Calculated properties

At the r2SCAN+rVV10 level, a free-standing HfO2 slab (parent phase: monoclinic P21/c, orientation: (001), cation layers: 6) (2×1 cell, bare, doped with 1 Nb for Hf and 1 N for O per 53 Å² cell, dopants in the second cation layer) (remark: not checked against measurements) shows a shortest Nb–N distance of 1.92 angstrom and a bond-vector change averaged over bonds far from the dopants of 0.01 angstrom.